DFT results

Sc$_3$S$_4$ (I4/mmm), -1.6% (100) biaxial strain / GGA-PBEsol / DOS within ~0.2 eV of E$_F$: 0.252 states/eV per atom / E$_{strained}$ − E$_{unstrained}$: 7.487 meV per atom / average of the two in-plane principal stresses (tension taken as positive): -4.141 GPa
ZrVNb$_2$N$_4$ (Pmm2), same cell size and shape as ZrTaNb$_2$N$_4$ / HSE / DOS within ~0.2 eV of E$_F$: 0.354 states/eV per atom